| Formula | Space group | Functional | Result |
|---|---|---|---|
| MnTeO₄ | Cmmm | r²SCAN | mean spins with what they induce (Mn) 4.73 μB |
| Li₂BaCd₂Ge₂ | R3̄m | r²SCAN | permittivity at 633 nm (ε1) 4.5; permittivity at 633 nm (ε2) 16 |